DFT results

| formula | system | functional | remark | result |
|---|---|---|---|---|
| low-density a-InGaZnO₄ model with ρ = 5.24 g·cm⁻³ | O atom (bonded to 4 In at 2.14 to 2.22 Å), quenched structure 6, no defects | r²SCAN with semicore states | such values missed their lab check; a learned potential made the glass; the sign means little, as η is near 1 | electric quadrupole coupling constant C_Q of the O-17 nucleus 1.80 MHz |
| non-crystalline In–Ga–Zn oxide with [In]:[Ga]:[Zn] = 1:1:2 | O atom (bonded to 1 Ga and 2 Zn; to 1 In, 1 Ga and 2 Zn without the defect; 3.22 Å from the defect) at an O vacancy (charge 0; the missing O was bonded to 3 In and 1 Zn; nearest metals In at 1.8 Å, Zn at 1.8 Å, In at 2.2 Å, In at 2.9 Å and Zn at 3.7 Å) | LAK on r²SCAN geometries | such values missed their lab check; a learned potential made the glass | electric quadrupole coupling constant C_Q of the O-17 nucleus 3.03 MHz |
| non-crystalline In–Ga–Zn oxide with [In]:[Ga]:[Zn] = 1:1:4 | O atom (bonded to 1 Ga and 3 Zn; 3.27 Å from the defect) at an O vacancy (charge +2; the missing O was bonded to 1 In and 3 Zn; nearest metals Zn at 2.0 Å, Zn at 2.3 Å, In at 2.4 Å, Zn at 2.6 Å and Zn at 3.3 Å) | LAK on r²SCAN geometries | such values missed their lab check; a learned potential made the glass; the sign means little, as η is near 1 | electric quadrupole coupling constant C_Q of the O-17 nucleus -2.60 MHz |
| amorphous In-Ga-Zn oxide (In:Ga:Zn = 4:1:1) | O atom (bonded to 2 In and 2 Ga at 1.86 to 2.33 Å), defect-free, quenched sample 1 | r2SCAN meta-GGA | such values missed their lab check; a learned potential made the glass | electric quadrupole coupling constant C_Q of the O-17 nucleus -2.34 MHz; EFG asymmetry parameter η 0.66 |
| non-crystalline In-Ga oxide of metal composition In:Ga = 3:1 | O atom (bonded to 3 In and 1 Ga; 3.20 Å from the defect) at an O vacancy (charge 0; the missing O was bonded to 3 In and 1 Ga; nearest metals Ga at 1.5 Å, In at 1.8 Å, In at 2.4 Å, In at 3.3 Å and Ga at 3.3 Å) | LAK on r²SCAN geometries | such values missed their lab check; a learned potential made the glass | electric quadrupole coupling constant C_Q of the O-17 nucleus 2.64 MHz |
| non-crystalline In–Ga–Zn oxide with [In]:[Ga]:[Zn] = 2:1:2 | O atom (bonded to 1 Ga and 2 Zn; to 1 Ga and 3 Zn without the defect; 3.24 Å from the defect) at interstitial H (charge -1; as H on metal; nearest metals Zn at 1.6 Å, In at 2.1 Å, Zn at 2.5 Å, Ga at 2.5 Å and Zn at 3.2 Å) | r2SCAN meta-GGA | such values missed their lab check; a learned potential made the glass; usually not the lowest form at this charge; includes a lasting rearrangement of the glass | electric quadrupole coupling constant C_Q of the O-17 nucleus 4.13 MHz; EFG asymmetry parameter η 0.55 |
| amorphous In-Ga-Zn oxide (In:Ga:Zn = 1:3:2) | O atom (bonded to 2 In and 1 Zn; 2.85 Å from the defect) at an O vacancy holding two H (charge +2; as one H on metal and a hydroxyl; the missing O was bonded to 2 Ga and 1 Zn; nearest metals Ga at 1.9 Å, Ga at 2.0 Å, Zn at 2.9 Å, Ga at 3.3 Å and Ga at 3.3 Å) | LAK on r²SCAN geometries | such values missed their lab check; a learned potential made the glass | electric quadrupole coupling constant C_Q of the O-17 nucleus 5.81 MHz |
| Ga₂O₃ in the amorphous state | O atom (bonded to 3 Ga; 3.96 Å from the defect) at interstitial H (charge -1; as H on metal; nearest metals Ga at 1.6 Å, Ga at 2.1 Å, Ga at 2.8 Å, Ga at 2.8 Å and Ga at 3.5 Å) | LAK on r²SCAN geometries | such values missed their lab check; a learned potential made the glass; usually not the lowest form at this charge | electric quadrupole coupling constant C_Q of the O-17 nucleus 5.70 MHz |
| non-crystalline In–Ga–Zn oxide with [In]:[Ga]:[Zn] = 3:1:1 | O atom (bonded to 2 In and 1 Zn; 2.11 Å from the defect) at interstitial H (charge -1; as a hydroxyl; nearest metals In at 2.5 Å, Zn at 2.7 Å, In at 2.7 Å, In at 2.8 Å and In at 3.1 Å) | r2SCAN meta-GGA | such values missed their lab check; a learned potential made the glass; it may ionize in a larger cell; metals trap two of the electrons, and in HSE06 such forms are almost never as stable as charge +1; includes a lasting rearrangement of the glass; the sign means little, as η is near 1 | electric quadrupole coupling constant C_Q of the O-17 nucleus 4.55 MHz; EFG asymmetry parameter η 0.98 |